compound  symmetry  system  functional  result
SrAl2Si2  P-3m1, No. 164  (11-20) surface plane, thickness t = 12.5 Å  DFT (PBEsol)  ionization energy 3.54 eV
PtCu2  I4/mmm  (100) surface, 4.1 Å film  DFT (PBEsol)  surface energy 2.16 J/m2
LiSbTe2  R-3m  neutral Sb-on-Te antisite, under -1% of biaxial strain in the (0001) plane (on the ordered crystal's own axes), 28-atom cell, from the pure elements  DFT (PBE)  formation energy 0.91 eV
Ga2SeS  Pmn2_1, No. 31  -  DFT (PBE)  lattice constant a 3.797 Å; lattice constant b 5.800 Å; lattice constant c 9.285 Å; density 4.068 g/cm³; mean distance to the nearest neighbour 2.384 Å; mean distance from Se to its 3 nearest neighbours 2.477 Å